{"compound": "bond-breaking step HCOOH* → COOH* + hydrogen adatom on molybdenum (110) with a preadsorbed C6H6 density of 1.7 nm⁻²", "system": "simulation cell of 1.75 nm² in the surface plane", "method": "RPBE//rev-vdW-DF2", "remark": "the barrier may be too high, as the path starts above the reactants' lowest state; any barrier to entering the layer is left out", "transition-state level on the energy profile, with the gas-phase reactant as zero [eV]": -0.36}
{"compound": "CH3CH(CH3)CH3(a) → CH3C(CH3)CH3(a) + H(a) on the Al-terminated (100) face of NiAl", "method": "RPBE//rev-vdW-DF2", "transition-state level on the energy profile, with the gas-phase reactant as zero [eV]": 1.70}
{"compound": "step CH3CH(CH3)OH* → CH3CH(CH2)OH* + H* on hfac-precovered Ir(111) (1.9 hfac/nm²)", "system": "1.61 nm² cell, hfac: hexafluoroacetylacetonate", "method": "optB88-vdW//rev-vdW-DF2", "remark": "the same calculation in rev-vdW-DF2 missed its lab check on clean surfaces' barriers; any barrier to entering the layer is left out", "transition-state level on the energy profile, with the gas-phase reactant as zero [eV]": -0.39}
{"compound": "reaction Rh(CH2CHCHCH2)(Cp)* → Rh(Cp)* + CH2CHCHCH2* on Rh(111) precovered with 7.6 CO per nm²", "system": "simulation cell of 1.57 nm² in the surface plane", "method": "RPBE//rev-vdW-DF2", "remark": "a lower path may have been missed; DFT didn't follow the whole path", "transition-state level on the energy profile, with the gas-phase reactant as zero [eV]": 2.25}
{"compound": "the reaction Ru(dmpd)2* → Ru(CH3C(CH)CHC(CH2)CH3)(dmpd)* + H* on Ru(10-15) precovered with 5.9 O per nm²", "system": "1.69 nm² cell, dmpd: 2,4-dimethylpentadienyl", "method": "RPBE//rev-vdW-DF2", "remark": "the layer rearranges into a higher form than its reference, and a lower one may exist; the search may have missed a lower arrangement of the layer", "transition-state level on the energy profile, with the gas-phase reactant as zero [eV]": 1.74}
{"compound": "splitting of SiH3N(CH3)2* into N(CH3)2* and SiH3* on the silicon-terminated (10-12) face of TaSi2 already carrying 17.7 adsorbed tantalum atoms per square nanometer", "system": "simulation cell of 1.53 nm² in the surface plane", "method": "optB88-vdW//rev-vdW-DF2", "remark": "the same calculation in rev-vdW-DF2 missed its lab check on clean surfaces' barriers; the layer has a lower arrangement that the search missed; further bonds break past the saddle", "transition-state level on the energy profile, with the gas-phase reactant as zero [eV]": -3.30}
{"compound": "reaction Cu(dmap)2* → Cu(CH3N(CH3)CH2CH(CH2)O)(dmap)* + H* on Al-terminated θ-CuAl2(001) precovered with 16.4 H per nm²", "system": "1.83 nm² cell, dmap: 1-dimethylamino-2-propoxide", "method": "optB88-vdW//rev-vdW-DF2", "remark": "the same calculation in rev-vdW-DF2 missed its lab check on clean surfaces' barriers; the barrier may be far too high, as the path may not begin at the reactant's lowest pose; the surface itself rearranges; the layer rearranges into a higher form than its reference, and a lower one may exist; may include a further rebuilding of the surface", "transition-state level on the energy profile, with the gas-phase reactant as zero [eV]": -0.24, "ΔETS relative to the clean surface (gas-phase reference for both) [eV]": 2.93}
{"compound": "reaction Ru(tmm)(CO)3* → Ru(CH2C(CH)CH2)(CO)3* + H* on Al/Ru-terminated RuAl(110)", "system": "tmm: trimethylenemethane", "method": "RPBE//rev-vdW-DF2", "transition-state level on the energy profile, with the gas-phase reactant as zero [eV]": -0.49}
{"compound": "reaction Ni(CH2CHCH2)(Cp)* → Ni(CH2CHCH2)* + (Cp)* on Ni/Si-terminated NiSi(111) precovered with 2.6 N(CH3)2 per nm²", "system": "simulation cell of 1.16 nm² in the surface plane", "method": "r2SCAN+rVV10//rev-vdW-DF2", "remark": "the same calculation in rev-vdW-DF2 missed its lab check on clean surfaces' barriers; the barrier may be too high, as the path starts above the reactants' lowest state; the layer rearranges into a higher form than its reference, and a lower one may exist; any barrier to entering the layer is left out", "transition-state level on the energy profile, with the gas-phase reactant as zero [eV]": -0.56}
{"compound": "the reaction Co(tmeda)Cl2* → Co(CH3N(CH2)CH2CH2N(CH3)CH3)Cl2* + H* on Co/Si-terminated CoSi(100) precovered with 6.4 Cl per nm²", "system": "1.56 nm² cell, tmeda: tetramethylethylenediamine", "method": "RPBE//rev-vdW-DF2", "remark": "the barrier may be too low, as DFT didn't follow the whole path; any barrier to entering the layer is left out", "transition-state level on the energy profile, with the gas-phase reactant as zero [eV]": 2.69}
{"compound": "the reaction Rh(CH2CHCH2)(CO)2* → Rh(CH2CHCH)(CO)2* + H* on Si-terminated MnP-type RhSi(011) (axes b < a < c) precovered with 3.8 CH2CHCH2 per nm²", "system": "1.58 nm² cell", "method": "RPBE//rev-vdW-DF2", "remark": "the layer has a lower arrangement that the search missed; the barrier may be far too high, as the path may not begin at the reactant's lowest pose; the barrier may be too low, as DFT didn't follow the whole path; any barrier to entering the layer is left out", "transition-state level on the energy profile, with the gas-phase reactant as zero [eV]": 2.09}
{"compound": "SiI3CH3(ads) → CH3(ads) + SiI3(ads) on C54-TiSi2(131), Si/Ti-terminated, Miller indices referred to axes a < b < c", "method": "rev-vdW-DF2", "remark": "this method missed its lab check; it probably has a faster way to split; only an estimate, as no saddle converged", "transition-state level on the energy profile, with the gas-phase reactant as zero [eV]": -2.12}
{"compound": "the reaction Mo(PF3)6* → Mo(PF3)5* + PF3* on Mo/Si-terminated tetragonal MoSi2(110)", "method": "RPBE//rev-vdW-DF2", "remark": "only an estimate, as no saddle converged", "transition-state level on the energy profile, with the gas-phase reactant as zero [eV]": 2.03}